DFT results

| formula | space group | theory | calculated minimum direct band gap [eV] | calculated SOC-corrected band gap [eV] | crystal density [g/cm^3] | decomposition energy (negative if stable) [meV per atom] |
|---|---|---|---|---|---|---|
| ordered ZrSe1.5S1.5 | No. 6 | HSE06+D3 | 1.19 | 1.05 | 4.97 | 55 |